We ran r²SCAN on neutral Ca on the Ga site (CaGa) (site 2 of 3) in Ca$_5$Ga$_3$ in Fmmm (in the gallium-rich limit, using a cell of 32 atoms) and found that its defect formation energy is 3.00 eV. We ran PET-MAD-S 1.6 (machine-learned potential) on a neutral Mg monovacancy (VMg) (site 1 of 2) in Mg$_2$Cu in Fddd (in the copper-rich limit, using a cell of 36 atoms) and found that its defect formation energy is 1.29 eV. When a neutral C monovacancy (VC) (next to 1 Ta and 5 Ti) in TaTi$_4$C$_5$ in I4/m (30-atom supercell, elemental reference states) is calculated with HSE (remark: doubtful: it includes the strain energy of another functional's geometry), the defect formation energy is 0.73 eV. When a neutral Hf monovacancy (VHf) (site 3 of 3) in Hf$_5$Cu$_3$ in P4/mmm (in the hafnium-rich limit, using a cell of 32 atoms) is calculated with PET-OMat-S (machine-learned potential), the defect formation energy is 3.14 eV. When a neutral Sc-on-Ba antisite (site 1 of 2) in Ba3Sc2TaO9 in P-3m1 (30-atom cell, from the pure elements) is calculated with SevenNet-0 (machine-learned potential), the defect formation energy is -2.32 eV. We ran HSE on a neutral H interstitial (H$_{i}$) in La$_6$RuPt$_2$Pd in R3 (30-atom supercell, elemental reference states) (remark: doubtful: it includes the strain energy of another functional's geometry) and found that its defect formation energy is -0.54 eV. We ran optB88-vdW on a neutral Si vacancy (site 11 of 11) in GeSi11C2 in Cm (28-atom cell, from the pure elements) (remark: doubtful: it includes the strain energy of another functional's geometry) and found that its defect formation energy is 2.21 eV. When a neutral S monovacancy (VS) in gadolinium fluorosulfide in P4/nmm (24-atom supercell, elemental reference states) is calculated with SevenNet-0 (machine-learned potential), the defect formation energy is 3.56 eV.